## hexagonal La2O3, nearest-neighbor Zr_{La}–N_{O} pair, q = -2, O site (6 × La, 2.73 Å)
r2SCAN meta-GGA results
remark: such values missed their lab check, which had only other elements
La 3d core-electron binding energy shift ΔCEBE referenced to defect-free bulk (initial-state model, mean of 2 atoms at a distance of 2.9 Å from the defect centre): -0.29 eV
La 3d core-electron binding energy shift ΔCEBE referenced to defect-free bulk (initial-state model, mean of 2 atoms at a distance of 3.1 Å from the defect centre): -0.28 eV
ΔEB(La 3d) w.r.t. perfect bulk (initial-state approx., 1 atom, 4.1 Å from defect center): -0.33 eV
La 3d core-electron binding energy shift ΔCEBE referenced to defect-free bulk (initial-state model, mean of 2 atoms at a distance of 4.2 Å from the defect centre): -0.35 eV
ΔEB(La 3d) w.r.t. perfect bulk (initial-state approx., 1 atom, 4.3 Å from defect center): -0.12 eV
ΔEB(La 3d) w.r.t. perfect bulk (initial-state approx., 1 atom, 4.9 Å from defect center): -0.39 eV